[DFT (r2SCAN)] Mn2Al (space group #139): density = 5.61 g/cm³, energy above competing phases = 39 meV/atom, cohesive energy = 3.54 eV/atom, states at Fermi level = 0.76 per eV per atom
[r²SCAN+rVV10] LuCuZn2Te4 (space group #160): volume = 28 Å³ per atom
[r²SCAN, of the electrons alone, at long wavelengths] Ti2SnO5 (space group #63): birefringence = 0.341, refractive index = 2.795
[DFT (r2SCAN)] Ba3Sn3Si2O13 (space group #189): density = 5.83 g/cm³, energy above competing phases = 57 meV/atom, cohesive energy = 5.57 eV/atom